First-principles data

Task: estimate the DFT-PBEsol result for LaZn2Ga3 (P6/mmm).
Answer: lowest optical phonon frequency at Γ (imaginary shown as negative) 47.52 cm^-1, basal-plane ρe-ph at 300 K 18.19 micro-ohm cm, c-axis ρe-ph at 300 K 19.17 micro-ohm cm, λep 0.658 and conduction-electron mean free path at 300 K 7.050 nm

Q: What does DFT (r2SCAN) give for Sc2MnNi2Sn (P-3m1)?
A: The lowest optical phonon frequency at Γ (imaginary shown as negative) is 100.4 cm^-1.

Q: What does MACE-MPA-0 (machine-learned potential) give for ScAgZn2 (F-43m)?
A: The lowest optical phonon frequency at Γ (imaginary shown as negative) is 107.8 cm^-1.

Task: estimate the rVV10 result for Mo4Se3 (R-3m).
Answer: lowest optical phonon frequency at Γ (imaginary shown as negative) -29.92 cm^-1

Task: estimate the DFT (r2SCAN) result for MoCo2 (Cmcm) (at 15 GPa).
Answer: lowest optical phonon frequency at Γ (imaginary shown as negative) 133.0 cm^-1

Task: estimate the DFT-PBEsol result for TiV2MoO6 (R3).
Answer: lowest optical phonon frequency at Γ (imaginary shown as negative) 156.8 cm^-1

Task: estimate the DFT (r2SCAN) result for Y3Ru2Au (P4/mmm) (+3% uniaxial strain along [100]).
Answer: lowest optical phonon frequency at Γ (imaginary shown as negative) 59.04 cm^-1

Task: estimate the DFT-PBEsol result for Cs2P2SO5 (Imm2) (+1% biaxial strain in the (001) plane).
Answer: lowest optical phonon frequency at Γ (imaginary shown as negative) -53.78 cm^-1, direction-averaged optical dielectric constant 2.425 and polarization-averaged long-wavelength refractive index 1.557

Task: estimate the vdW-DF-C09 result for titanium monosilicide (P63/mmc).
Answer: lowest optical phonon frequency at Γ (imaginary shown as negative) 175.5 cm^-1

Task: estimate the DFT (r2SCAN) result for Zn3In2O6 (R3m).
Answer: lowest optical phonon frequency at Γ (imaginary shown as negative) 54.05 cm^-1

Q: What does hybrid DFT (HSE06) give for SnSi3Ge6 (Cm) (at 8 GPa)?
A: The lowest optical phonon frequency at Γ (imaginary shown as negative) is 64.55 cm^-1.

Task: estimate the MACE-MPA-0 (machine-learned potential) result for Ba10SrLa (I4/mmm).
Answer: lowest optical phonon frequency at Γ (imaginary shown as negative) 29.83 cm^-1